First-principles data

Tl3Hg2Sc2F11 (space group Cmmm), no spin by r2SCAN+rVV10 -> mean atomic volume 18.5 Å³/atom
NbHfF6 (space group Fm-3m) by r2SCAN -> mean atomic volume 18.6 Å³/atom
Co2ReWB2 (space group Pmc2_1) by r2SCAN -> mean atomic volume 9.9 Å³/atom
ThMgN2 (space group R-3m) by r2SCAN -> mean atomic volume 15.1 Å³/atom